DFT results

Within DFT (r2SCAN), MgRuB₂(101) surface in Pnma is found to have a work function φ of 3.53 eV.